DFT results

At the r²SCAN+D3(BJ) level, Ca4MgIn3 in R-3m shows a density of electronic states g(E) within roughly 0.4 eV on either side of the Fermi level of 0.453 states/eV per atom.
According to DFT (PBEsol), Cu4In3Bi in Pmm2 has a density of electronic states g(E) within roughly 0.4 eV on either side of the Fermi level of 0.379 states/eV per atom and a highest zone-center phonon frequency of the computed cell of 235.6 1/cm.
At the DFT (PBEsol) level, RuPb2 in P42/mnm shows a density of electronic states g(E) within roughly 0.4 eV on either side of the Fermi level of 0.541 states/eV per atom, a modulus of rigidity (Hill average) of 35.51 GPa, an aggregate Young's modulus Y (VRH) of 94.06 GPa and a Poisson's ratio (Voigt–Reuss–Hill average) of 0.324.
At the TM level, CrFe2Ni9 in P4/mmm shows a density of electronic states g(E) within roughly 0.4 eV on either side of the Fermi level of 0.888 states/eV per atom, a spin polarisation in the vicinity of the Fermi level of -17.60 % and a highest spin magnetic moment among all atomic sites of 2.977 μ_B.